Simulation summary

- fluorinated monoclinic HfO2(-111), with 18.3 F per nm², reaction Hf(N2H4)2* + 4 F* → Hf vacancy + HfF4(N2H4)2(g) at a top Hf atom (originally bonded to 6 F; already out on the surface, 6.3 Å from its lattice site), in a rebuilt form of the surface, 1.31 nm² cell: RPBE//r2SCAN+rVV10 (remark: not checked against measurements; the surface has many rebuilt forms, and lower ones may exist; the surface is metastable, as it has a lower form) desorption energy of the etch product 0.58 eV